Computed values

Crystal; Symmetry; Method; Atomic volume [A^3/atom]
SrY₃In₂; #26; GGA-PBEsol; 29